Computed values

cubic CsLiCrO₄ (F4̄3m) | r²SCAN+rVV10 | E_form -2.14 eV atom⁻¹
orthorhombic Li₄Ag₂Al (Cmmm) | r²SCAN+rVV10 | E_form -0.12 eV atom⁻¹
hexagonal PTeCl (P6₃mc) | r²SCAN+D4 | E_form -0.20 eV atom⁻¹
tetragonal CrGeO₄ (I4₁md) | r²SCAN+rVV10 | E_form -2.05 eV atom⁻¹